First-principles data

Formula	Symmetry	Case	Theory	Remark	Result	measured
Sn3Si4Ge	Cm	-	DFT-PBEsol	doubtful: it includes the strain energy of another functional's geometry	ΔH_f 0.18 eV atom⁻¹	-
Cu	-	(110) film, about 10 Å thick, with Rh for the outermost Cu	DFT (LDA)	-	work function φ 4.96 eV	-
MnFePBr	Pmm2	-	r2SCAN+rVV10	-	magnetic moment per atom 1.41 μ_B/atom	-
BaZn₂Ga₂	P4/nmm	(100) slab, 4.5 Å thick	DFT-PBE	-	surface energy 0.69 J/m²	-
CoCu₄	C2/m	(100) slab, 14.6 Å thick	MEAM (force field)	-	surface energy 1.44 J/m²	-
Bi2ScSbSe2Te4	-	neutral Sb-on-Bi antisite (6-fold site) in a sheet, 20-atom cell	DFT-PBE	-	thickness between the outermost atoms 7.249 Å; mean radial displacement of the defect's first coordination shell (positive outward) -0.066 Å; maximum change in position of a host atom 0.102 Å	-
ordered LuAl₀.₅Ga₀.₅O₃	Cm	-	DFT-PBE	doubtful: it includes the strain energy of another functional's geometry	ΔH_f -2.79 eV atom⁻¹	-
ceria (CeO2)	Fm-3m	neutral O interstitial, 24-atom cell	DFT-HSE06	-	theoretical widest DOS gap near the Fermi level E_F 3.397 eV; theoretical E_LUMO − E_HOMO 3.397 eV	undoped CeO2 (Fm-3m): band gap = 3.2 eV (bulk)
HfSnO₄	I4₁/amd	-	MACE-MPA-0+D3(BJ) (machine-learned potential)	-	ΔH_f -2.57 eV atom⁻¹	-
ordered CdSe₀.₅Te₀.₅	P3m1	(112̄0) slab, 11.3 Å thick	PET-MAD-S 1.6 (machine-learned potential)	-	surface energy 0.25 J/m²	-
Mg₂SnS₃	P3̄m1	(101̄0) slab, 6.6 Å thick	DFT-PBEsol	-	electron affinity (EA) 3.89 eV	-
YLuAl₂O₆	R32	-	SCAN	-	ΔH_f -3.72 eV atom⁻¹	-
δ-TiCu	-	neutral vacancy on the titanium sublattice, cell size N_atoms = 32	DFT-r2SCAN	-	density of electronic states g(E) within roughly 0.4 eV on either side of the Fermi level 1.146 states/eV per atom	-
CdZnCl4	C2/m	sheet, 1 layer	HSE06@PBE	-	theoretical minimum vertical band gap 5.468 eV	-
Mg₃CdZn₂O₆	P3m1	neutral vacancy on the zinc sublattice (site 1 of 2), relative to the pure elements, supercell of 36 atoms	SevenNet-l3i5 (machine-learned potential)	-	E_f 5.16 eV	-
2H-tin disulfide	-	hafnium substitutional on tin, sublattice concentration 1/9	rev-vdW-DF2	-	theoretical widest DOS gap near the Fermi level E_F 0.807 eV; theoretical E_LUMO − E_HOMO 0.807 eV	undoped SnS2 (2H, P-3m1): band gap = 2.2 eV (indirect)
antimony telluride (Sb₂Te₃)	Pnma	nanosheet, 1L	PBE+D3(BJ)	-	nearest-neighbor distance averaged over all atoms 2.920 Å; thickness between the outermost atoms 6.639 Å; lattice parameter along the a axis 4.243 Å; cell length b 10.25 Å	-
zinc rhodium oxide (ZnRh₂O₄)	Fd3̄m	-	DFT-r2SCAN	doubtful	ΔH_f -1.18 eV atom⁻¹	-
ordered PtGe₀.₅Si₀.₅	P2₁/m	(010) slab, 5.5 Å thick	BLYP	doubtful: it includes the strain energy of another functional's geometry	surface energy 0.89 J/m²	-
beta-indium monoselenide	P6₃/mmc	germanium substitutional on indium, sublattice concentration 1/16	PBE+D3	doubtful: the moment doesn't fit the electron count, so bands are partly filled on this k-mesh	total magnetic moment per cell 0.767 Bohr magnetons; largest single-site spin moment (m_max) 0.153 Bohr magnetons	-
In₂Ga₃AlSbAs₅	Cm	cadmium substitutional on indium (next to 2 As and 2 Sb), sublattice concentration 1/6	MACE-MPA-0+D3(BJ) (machine-learned potential)	-	energy of substitution 0.24 eV	-
TaWO₄	Cmmm	(010) slab, 3.6 Å thick	DFT (LDA)	-	work function φ 5.40 eV	-
trigonal Te	P3121	(0001) surface, 8.0 Å film	DFT-r2SCAN	-	work function φ 4.72 eV	Te (A8, P3121): work function = 4.76 eV (photoelectric)
YAlO3	R-3c	(11-20) surface, 5.3 Å film	DFT-PBEsol	-	electron affinity (EA) 2.34 eV	-